SrNiGe3 (I4mm), (101) surface, no spin by r2SCAN → surface energy 0.9 J/m²
(110)-oriented cubic TiW7 surface (Im-3m) by r2SCAN → surface energy 3.4 J/m²
(110)-oriented tetragonal GeSi3 surface (P-4m2) by r2SCAN → surface energy 1.6 J/m²
Y5Nb2O12 (C2/m), (001) surface by r2SCAN (remark: may be polar) → surface energy 1.3 J/m²
(112)-oriented tetragonal Cd2SiTe4 surface (I-4) by r2SCAN → surface energy 0.4 J/m²
(111)-oriented L12 Cu3Ag surface by RPBE → surface energy 0.9 J/m²
(011)-oriented orthorhombic In3GeO6 surface (Cmc21) by r2SCAN → surface energy 0.5 J/m²
(130)-oriented orthorhombic CaMg2Cu2 surface (Cmmm) by r2SCAN → surface energy 0.8 J/m²
(110)-oriented tetragonal SmPt3B surface (P4mm) by r2SCAN → surface energy 1.6 J/m²
(0001)-oriented hexagonal Zr6FeBi2 surface (P-62m) by r2SCAN → surface energy 1.5 J/m²
(10-13)-oriented hexagonal Pd4PbSb3 surface (P-6m2) by r2SCAN → surface energy 0.8 J/m²
(11-21)-oriented hexagonal La3Pd2Cu3 surface (P-62m) by r2SCAN → surface energy 0.8 J/m²
Ti3C2 (P-3m1), (10-12) surface by r2SCAN → surface energy 2.0 J/m²
(21-30)-oriented InGaO3 II surface by r2SCAN+rVV10 → surface energy 1.6 J/m²
MgCdZn2O4 (Pmn21), (210) surface by r2SCAN → surface energy 1.1 J/m²
(20-23)-oriented hcp Tm surface by r2SCAN → surface energy 1.2 J/m²